* (010) PdSeS surface in Pca2<sub>1</sub>, 5.9 Å film: DFT (PBEsol) ionization energy 5.30 eV
* Mg3SSe2 in P-3m1, (10-10) surface, 13.1 Å film: HSE06@PBE ionization energy 5.09 eV
* ZnTe in I-4m2, under +1.2% of biaxial strain in the (001) plane: HSE06@PBE calculated widest gap near the Fermi level 1.877 eV, calculated gap between filled and empty levels 1.877 eV; vs experiment: unstrained ZnTe (F-43m): band gap = 2.26 eV (bulk)
* GaAlSb<sub>2</sub> in P-4m2: DFT (PBE) volume 30.1 Å³ per atom
* (110) InSb surface, 11.7 Å film: DFT (r2SCAN) (remark: doubtful: it includes the strain energy of another functional's geometry) surface energy 0.45 J/m²
* 2H-MoS<sub>2</sub>, Al<sub>Mo</sub> center, 1 in 8: rVV10 calculated gap between filled and empty levels 0.000 eV
* (010) Ti<sub>2</sub>NbHf<sub>2</sub>C<sub>5</sub> surface in Imm2, 6.7 Å film: DFT (PBEsol) mean distance to the nearest neighbour 2.167 Å, distance between the film's outermost nuclei 4.598 Å, shortest distance between two atoms 2.073 Å
* (10-10) TaGeC<sub>2</sub> surface in P6<sub>3</sub>mc, 14.1 Å film: r2SCAN+rVV10 density of states within about 0.2 eV of the Fermi level 0.204 states/eV per atom
* AlLu<sub>2</sub>Y<sub>3</sub>O<sub>9</sub> in P31m: LDA (VWN) (remark: doubtful) electron effective mass 0.45 electron masses
* HfSiO4 in P63mc, (10-10) surface, 5.1 Å film: DFT (r2SCAN) mean distance to the nearest neighbour 1.685 Å, distance between the film's outermost nuclei 2.457 Å, shortest distance between two atoms 1.616 Å
* MoHfN<sub>2</sub> in P3, neutral Mo<sub>Hf</sub> center (6-fold site), 36-atom cell: DFT (r2SCAN) density of states within about 0.4 eV of the Fermi level 0.289 states/eV per atom
* Sn<sub>2</sub>GeSiO<sub>8</sub> in P2/m: rigid-ion Morse (force field) (remark: doubtful: the cell and its end members may not have kept one structure) energy of mixing from Ge3SiO8 and Sn3SiO8 in the P2/m structure 15.06 meV/atom